DFT results

GLLB-SC gives AlBN₂ [P3m1, no. 156] (under biaxial strain of -1.5% in the (0001) plane) a theoretical direct gap Eg,dir of 6.697 eV.
DFT-PBEsol predicts that Ga3AsP2O12 [C2] (+1.6% biaxial strain in the (001) plane) has a theoretical direct gap Eg,dir of 3.778 eV.
DFT (r2SCAN) predicts that AgBiO2 [C2/m] has a theoretical direct gap Eg,dir of 2.223 eV.
GW (G0W0@PBE) gives BeZnTe₂ [P3m1, no. 156] a theoretical direct gap Eg,dir of 2.882 eV.
hybrid DFT (HSE06) predicts that ilmenite-type MnSnO₃ (under biaxial strain of -3% in the (0001) plane) has a theoretical direct gap Eg,dir of 2.309 eV and a maximum local spin moment of 4.563 Bohr magnetons.
DFT-PBEsol gives InGaAl2N4 [I-42m] (+6.75% shear strain between [100] and [001]) a theoretical direct gap Eg,dir of 1.590 eV.
HSE06@PBE predicts that InGa₃Se₄ [P3m1, no. 156] has a theoretical direct gap Eg,dir of 1.288 eV.
HSE06@PBE gives Zn2GaIn3O8 [R-3m] a theoretical direct gap Eg,dir of 3.006 eV.